Computed values

wurtzite gallium mononitride, lithium–zinc defect pair (LiGa–ZnGa), q = -1, S = 1, approx. Cs point group by DD-PBE0 on HSE06 geometries => summed spin population Σρ(Ga) -0.03 electrons, summed spin population Σρ(Li) 0.06 electrons, summed spin population Σρ(N) 1.94 electrons, summed spin population Σρ(Zn) 0.02 electrons